DFT results

monoclinic hafnium oxide [No. 14], pair made of a substitutional La impurity at the Hf site and a vacancy on the O sublattice (La$_{\mathrm{Hf}}$–V$_{\mathrm{O}}$), O site surrounded by 3 Hf atoms averaging 2.08 Å away, m$_{tot}$(q = -1) = 0 μB, m$_{tot}$(q = -2) = 1 μB / HSE06 (remark: from an extrapolated curve; such values missed their lab check) / E(q = -2, R$_{eq}$ of q = -1) − E(q = -2, R$_{eq}$ of q = -2) 0.73 eV / S$_{HR}$ in charge state -2, from the geometry of charge state -1 18
β-silicon nitride [No. 176], substitutional Sb impurity at the N site (Sb$_{\mathrm{N}}$), N site surrounded by 3 Si atoms averaging 1.74 Å away, m$_{tot}$(q = -3) = 1 μB, m$_{tot}$(q = -4) = 0 μB / HSE06 (remark: it has rearranged away from the named sites; one charge is never the lowest (negative U); an unsure charge correction; such values missed their lab check) / E(q = -3, R$_{eq}$ of q = -4) − E(q = -3, R$_{eq}$ of q = -3) 0.84 eV / S$_{HR}$ in charge state -3, from the geometry of charge state -4 34 / accepting-mode phonon energy ħΩ for charge state -3, along the -3/-4 configuration coordinate 19 meV / E(q = -4, R$_{eq}$ of q = -3) − E(q = -4, R$_{eq}$ of q = -4) 0.86 eV / S$_{HR}$ in charge state -4, from the geometry of charge state -3 31 / accepting-mode phonon energy ħΩ for charge state -4, along the -3/-4 configuration coordinate 22 meV
4H-silicon carbide [No. 186], substitutional Tc impurity at the Si site (Tc$_{\mathrm{Si}}$), hexagonal Si site, spin moment 1 μB in charge state 0 and 0 μB in charge state -1 / DD-r2SCAN (remark: such values missed their lab check) / E(q = 0, R$_{eq}$ of q = -1) − E(q = 0, R$_{eq}$ of q = 0) 0.24 eV / S$_{HR}$ in charge state 0, from the geometry of charge state -1 3.4 / accepting-mode phonon energy ħΩ for charge state 0, along the 0/-1 configuration coordinate 58 meV / E(q = -1, R$_{eq}$ of q = 0) − E(q = -1, R$_{eq}$ of q = -1) 0.24 eV / S$_{HR}$ in charge state -1, from the geometry of charge state 0 3.3 / accepting-mode phonon energy ħΩ for charge state -1, along the 0/-1 configuration coordinate 58 meV
alpha-quartz SiO2 [P3221], interstitial H next to interstitial O, net spin 1 μB at charge 0 and 0 μB at charge -1, in a metastable form at charge -1 / HSE06 (remark: such values missed their lab check) / E(q = 0, R$_{eq}$ of q = -1) − E(q = 0, R$_{eq}$ of q = 0) 1.79 eV / S$_{HR}$ in charge state 0, from the geometry of charge state -1 44 / accepting-mode phonon energy ħΩ for charge state 0, along the 0/-1 configuration coordinate 35 meV / E(q = -1, R$_{eq}$ of q = 0) − E(q = -1, R$_{eq}$ of q = -1) 2.28 eV / S$_{HR}$ in charge state -1, from the geometry of charge state 0 49 / accepting-mode phonon energy ħΩ for charge state -1, along the 0/-1 configuration coordinate 42 meV
silicon, pair made of S on a lattice site and a Si vacancy (S$_{\mathrm{Si}}$–V$_{\mathrm{Si}}$), total magnetic moment 1 μB for q = +1 and 0 μB for q = 0 / HISS (remark: the spin is unsure; such values missed their lab check) / E(q = +1, R$_{eq}$ of q = 0) − E(q = +1, R$_{eq}$ of q = +1) 0.41 eV / S$_{HR}$ in charge state +1, from the geometry of charge state 0 23 / accepting-mode phonon energy ħΩ for charge state +1, along the +1/0 configuration coordinate 18 meV / E(q = 0, R$_{eq}$ of q = +1) − E(q = 0, R$_{eq}$ of q = 0) 0.25 eV / S$_{HR}$ in charge state 0, from the geometry of charge state +1 17 / accepting-mode phonon energy ħΩ for charge state 0, along the +1/0 configuration coordinate 15 meV
IGZO [No. 10], substitutional S impurity at the O site (S$_{\mathrm{O}}$), cation-ordered model, O sublattice site surrounded by 1 Ga + 3 In at 2.15 Å on average, spin moment 0 μB at charge +6 and 1 μB at charge +5, higher-energy local minimum at charge +6 / HISS (remark: it has rearranged away from the named sites; the same atoms are lower as another defect; one charge is never the lowest (negative U); an unsure charge correction; such values missed their lab check) / E(q = +6, R$_{eq}$ of q = +5) − E(q = +6, R$_{eq}$ of q = +6) 2.54 eV / S$_{HR}$ in charge state +6, from the geometry of charge state +5 82 / accepting-mode phonon energy ħΩ for charge state +6, along the +6/+5 configuration coordinate 29 meV / accepting-mode phonon energy ħΩ for charge state +5, along the +6/+5 configuration coordinate 26 meV
monoclinic gallium oxide, substitutional As impurity at the O site (As$_{\mathrm{O}}$), O site surrounded by 3 Ga atoms averaging 1.91 Å away, m$_{tot}$(q = 0) = 1 μB, m$_{tot}$(q = -1) = 0 μB / HISS (remark: one charge is never the lowest (negative U); such values missed their lab check) / E(q = 0, R$_{eq}$ of q = -1) − E(q = 0, R$_{eq}$ of q = 0) 1.17 eV / S$_{HR}$ in charge state 0, from the geometry of charge state -1 40 / accepting-mode phonon energy ħΩ for charge state 0, along the 0/-1 configuration coordinate 24 meV / E(q = -1, R$_{eq}$ of q = 0) − E(q = -1, R$_{eq}$ of q = -1) 1.20 eV / S$_{HR}$ in charge state -1, from the geometry of charge state 0 39 / accepting-mode phonon energy ħΩ for charge state -1, along the 0/-1 configuration coordinate 26 meV
gallium nitride, substitutional K impurity at the Ga site (K$_{\mathrm{Ga}}$), total magnetic moment 2 μB for q = 0 and 1 μB for q = -1 / r²SCAN (remark: the spin is unsure; such values missed their lab check) / E(q = 0, R$_{eq}$ of q = -1) − E(q = 0, R$_{eq}$ of q = 0) 0.32 eV / S$_{HR}$ in charge state 0, from the geometry of charge state -1 8.4 / accepting-mode phonon energy ħΩ for charge state 0, along the 0/-1 configuration coordinate 26 meV / E(q = -1, R$_{eq}$ of q = 0) − E(q = -1, R$_{eq}$ of q = -1) 0.35 eV / S$_{HR}$ in charge state -1, from the geometry of charge state 0 8.7 / accepting-mode phonon energy ħΩ for charge state -1, along the 0/-1 configuration coordinate 29 meV
corundum (alumina), interstitial Rh (Rh$_{\mathrm{i}}$), total spin moment of 0 μB in the +3 charge state and 1 μB in the +2 charge state, with a metastable structure in the +3 charge state / DD-r2SCAN (remark: such values missed their lab check) / E(q = +3, R$_{eq}$ of q = +2) − E(q = +3, R$_{eq}$ of q = +3) 1.71 eV / S$_{HR}$ in charge state +3, from the geometry of charge state +2 21 / accepting-mode phonon energy ħΩ for charge state +3, along the +3/+2 configuration coordinate 75 meV / E(q = +2, R$_{eq}$ of q = +3) − E(q = +2, R$_{eq}$ of q = +2) 1.81 eV / S$_{HR}$ in charge state +2, from the geometry of charge state +3 23 / accepting-mode phonon energy ħΩ for charge state +2, along the +3/+2 configuration coordinate 72 meV